Calculated properties

CuAu-type In$_{0.5}$Ga$_{0.5}$As, Be atom occupying a Ga lattice site neighboring a Si atom occupying an In lattice site, In/Ga alternating (001) planes (ordered model, real alloy largely random), q = 0, C1 point symmetry; PBEsol at r2SCAN's lattice; mean bond length d_Be–As from the defect Be to its 3 nearest As atoms (64-atom host supercell, 1×1×1 k-mesh) 2.312 Å; mean bond length d_Si–As from the defect Si to its 4 nearest As atoms (64-atom host supercell, 1×1×1 k-mesh) 2.433 Å